First-principles data

Experimentally, MgTe (hexagonal, P63mc) has a density of 3.86 g/cm³. We ran r²SCAN on NiAs-type magnesium telluride in #194 and found that its ρ is 4.804 g/cc, its average nearest-neighbor distance is 2.972 Å, its unit cell dimension a is 4.206 Å, its unit cell dimension c is 6.856 Å and its shortest interatomic distance involving Mg is 2.972 Å.